[DFT-PBE] β-SiC, Bi dopant on a Si site (Bi_Si), 1 in every 16 substituted (remark: doubtful: it includes the strain energy of another functional's geometry): substitutional energy = 5.95 eV
[DFT-PBE] MgSbS3, isolated sheet: largest normal-mode wavenumber at the simulation cell's Brillouin-zone center = 365.6 1/cm
[DFT (LDA)] L12 Pt3Fe (space group Pm-3m), neutral Pt vacancy (V_Pt), 32-atom simulation cell: mean density of states in a window of roughly ±0.4 eV centred on EF = 1.089 states/eV per atom, spin polarization near the Fermi level = -33.16 %, net spin magnetic moment per cell = 31.72 Bohr magnetons, highest spin magnetic moment among all atomic sites = 3.120 Bohr magnetons
[DFT-PBEsol] CoPtNi (space group Imm2), (010) surface, 5.4 Å film: mean density of states in a window of roughly ±0.2 eV centred on EF = 1.377 states/eV per atom, spin polarization near the Fermi level = -65.17 %, highest spin magnetic moment among all atomic sites = 1.991 Bohr magnetons